Relaxed structures from a DFT study of Be on Al's site next to C on N's site in AlN (P63mc)

They can include metastable forms, forms that only their symmetry keeps from distorting, and reference structures, such as a clean host or a free molecule. Many lattices were held, and may come from another functional. Learned potentials proposed many of the starting structures, and made any amorphous part.

A supercell with the defect (79 Al, 1 Be, 1 C and 79 N atoms, charge -1, net moment 1 μB), relaxed in HSE06:
160
Lattice="-12.4285 0 0 6.2142 -5.3817 9.9579 -1.5536 13.4542 0" pbc="T T T"
Al -12.406 1.757 0.004
Al -9.344 1.757 0.004
Al -6.219 1.791 0
Al -3.103 1.791 0.001
Al -10.875 4.478 0.001
Al -12.428 7.182 0.004
Al -10.895 9.904 0.004
Al -1.533 9.905 0.004
Al -9.363 12.556 0.003
Al -6.214 12.555 0
Al -3.066 12.556 0.003
N -7.728 -0.901 1.901
N -4.66 -0.898 1.9
N -1.593 -0.9 1.901
N -9.303 1.833 1.902
N -6.213 1.793 1.902
N -3.107 1.795 1.903
N -0.018 1.834 1.902
N -10.874 4.496 1.903
N -7.759 4.492 1.895
N -4.662 4.481 1.894
N -1.561 4.497 1.898
N -9.314 7.167 1.898
N -6.211 7.174 1.893
N -3.115 7.167 1.894
N -0.001 7.178 1.904
N -10.85 9.832 1.901
N -1.578 9.832 1.901
N -7.762 9.861 1.9
N -4.666 9.862 1.9
C -10.875 -0.896 1.989
Al -10.875 0.946 2.475
Al -7.777 0.891 2.484
Al -4.66 0.895 2.486
Al -1.544 0.892 2.484
Al -9.314 3.604 2.487
Al -6.215 3.585 2.486
Al -3.107 3.588 2.486
Al -0.007 3.605 2.487
Al -10.874 6.286 2.49
Al -7.763 6.278 2.484
Al -4.662 6.272 2.483
Al -1.557 6.286 2.487
Al -9.311 8.957 2.49
Al -6.213 8.966 2.486
Al -3.117 8.956 2.488
Al 0 8.983 2.486
Al -10.834 11.637 2.473
Al -1.594 11.637 2.474
Al -7.757 11.657 2.489
Al -4.672 11.658 2.489
N -9.302 -1.806 4.403
N -6.208 -1.798 4.394
N -3.113 -1.798 4.394
N -0.021 -1.805 4.404
N -7.767 0.897 4.391
N -4.661 0.897 4.39
N -1.555 0.898 4.392
N 1.554 0.922 4.404
N -9.317 3.599 4.392
N -6.214 3.589 4.388
N -3.109 3.591 4.389
N -0.003 3.599 4.392
N -7.765 6.279 4.382
N -4.661 6.276 4.381
N -1.557 6.283 4.39
N 1.555 6.283 4.392
N -9.314 8.963 4.393
N -6.214 8.967 4.384
N -3.115 8.963 4.392
N 0 8.97 4.392
Al 1.553 -0.897 4.932
Al -7.763 -0.899 4.98
Al -4.661 -0.898 4.982
Al -1.559 -0.899 4.979
Al -9.319 1.801 4.978
Al -6.215 1.794 4.977
Al -3.107 1.795 4.976
Al -0.002 1.8 4.977
Al -7.764 4.491 4.983
Al -4.662 4.487 4.982
Al -1.556 4.49 4.98
Al 1.555 4.489 4.98
Al -9.315 7.173 4.985
Al -6.214 7.175 4.975
Al -3.114 7.173 4.984
Al -0.001 7.178 4.979
Al -7.764 9.862 4.984
Al -4.665 9.863 4.984
Al -1.559 9.862 4.979
Al 1.558 9.862 4.98
N -6.21 -3.593 6.883
N -3.111 -3.593 6.882
N -0.002 -3.594 6.882
N 3.109 -3.594 6.883
N -7.762 -0.897 6.883
N -4.661 -0.897 6.882
N -1.56 -0.896 6.883
N 1.554 -0.897 6.86
N -6.212 1.797 6.879
N -3.11 1.798 6.879
N -0.004 1.798 6.881
N 3.113 1.8 6.882
N -7.764 4.491 6.881
N -4.663 4.49 6.88
N -1.556 4.487 6.88
N 1.555 4.486 6.88
N -9.315 7.173 6.882
N -6.213 7.175 6.86
N -3.113 7.173 6.882
N 0 7.173 6.881
Al -6.211 -1.801 7.475
Al -3.11 -1.801 7.474
Al 0.002 -1.794 7.456
Al 3.106 -1.794 7.457
Al -7.765 0.898 7.469
Al -4.662 0.898 7.47
Al -1.557 0.898 7.467
Al 1.555 0.896 7.454
Al -6.214 3.592 7.475
Al -3.112 3.594 7.472
Al -0.001 3.592 7.468
Al 3.113 3.595 7.472
Al -7.752 6.288 7.495
Al -4.676 6.287 7.495
Al -1.559 6.281 7.474
Al 1.559 6.281 7.474
Al -6.214 8.952 7.495
Al -3.111 8.967 7.476
Al 0 8.968 7.471
Al 3.112 8.966 7.476
N -4.661 -4.55 9.382
N -1.553 -4.484 9.371
N 1.553 -4.484 9.371
N 4.66 -4.484 9.372
N -6.21 -1.807 9.372
N -3.112 -1.807 9.371
N 0 -1.793 9.361
N 3.107 -1.794 9.363
N -4.662 0.896 9.37
N -1.558 0.898 9.367
N 1.555 0.899 9.36
N 4.664 0.896 9.369
N -6.214 3.587 9.371
N -3.116 3.599 9.369
N 0 3.592 9.368
N 3.117 3.6 9.369
N -7.711 6.312 9.381
N -4.717 6.311 9.38
N -1.564 6.283 9.37
N 1.564 6.283 9.37
Be -6.213 7.175 9.748
Al -1.559 -0.904 9.952
Al 1.554 -0.897 9.95
Al 4.665 -0.903 9.954
Al -3.112 1.802 9.956
Al 0 1.795 9.95
Al 3.111 1.802 9.951
Al -1.56 4.49 9.957
Al 1.56 4.49 9.956
